DFT results

amorphous In-Ga oxide (In:Ga = 1:2), H atom (of a hydroxyl; nearest O at 0.994 and 1.71 Å; its O has Ga at 2.02 Å (which has 6 O), In at 2.26 Å (5 O), In at 2.35 Å (7 O)) at interstitial H (charge -1; as a hydroxyl; nearest metals Ga at 2.3 Å, Ga at 2.5 Å, In at 2.5 Å, Ga at 2.9 Å and In at 3.0 Å)
functional: LAK on r2SCAN geometries
remark: such values missed their lab check, which had only other elements; a learned potential made the glass; metals trap two of the electrons, and in HSE06 such forms are almost never as stable as charge +1; includes a lasting rearrangement of the glass
electric quadrupole coupling constant C_Q of the ²H nucleus: 0.204 MHz
asymmetry parameter η of the electric field gradient tensor: 0.08